Calculated properties

Within LDA, Ni1 P1 Se1 (space group P3m1, No. 156) (remark: without LO-TO splitting) is found to have a highest zone-center phonon frequency of 322 cm-1.
ordered MgSnS0.5Se1.5 (space group Pmm2, No. 25) was studied in MACE-MPA-0 (machine-learned potential), where its volume equals 24.1 Å³/atom.
Rh1 Sb1 Ti1 (space group F-43m, No. 216) (fixed TiRhBi cell) was studied in r2SCAN, where its mean distance to the nearest neighbour equals 2.701 Å and its mean distance from the Sb site to its 4 nearest neighbours equals 2.701 Å.
ordered Ta1.5Nb0.5W (space group P4/mmm, No. 123) was studied in HSE06, where its density of states within about 0.2 eV of the Fermi level equals 0.827 states/eV per atom.
ordered Mg0.25Zn0.75O (space group Amm2, No. 38) was studied in HSE06+BSE, where its refractive index at 589 nm with excitons equals 2.047.
Cd2Zn3S5 (space group Imm2) was studied in PET-OMAD-S (machine-learned potential), where its volume equals 21.3 Å³/atom.
Within r2SCAN+SOC, CaScCu2Pb2 (space group P-3m1) (+1.5% biaxial strain in the (0001) plane) is found to have a density of states within about 0.2 eV of the Fermi level of 0.396 states/eV per atom and a mean in-plane stress, positive in tension of 1.841 GPa.
Within HSE06+D3(BJ), PtSSe (space group C2/m) (+1.2% biaxial strain in the (100) plane) is found to have a volume of 20.3 Å³/atom.
zinc-blende SiGe (space group F-43m) (+1.2% shear strain between [001] and [110]) was studied in r2SCAN, where its energy relative to the unstrained cell equals 0.754 meV/atom and its shear stress equals 0.935 GPa.
Within HSE12, GeSiO4 (space group P2221) (on the lattice of SnSiO4) is found to have a computed smallest direct gap of 6.283 eV.
ordered Cd0.25Hg0.5Mg0.25S (space group Cm, No. 8) was studied in DD-r2SCANH, where its computed smallest direct gap equals 1.909 eV.
S2 Sb2 Te1 (space group R-3m, No. 166) ((0001) biaxial strain, ε = -0.75%) was studied in r2SCAN+D3(BJ), where its energy relative to the unstrained cell equals 0.959 meV/atom and its mean in-plane stress, positive in tension equals -0.749 GPa.